DFT results

| crystal | symmetry | theory | volume [Å³ per atom] |
|---|---|---|---|
| orthorhombic Pd₂Cu₂Zn₇ | Imm2, #44 | r2SCAN | 13.9 |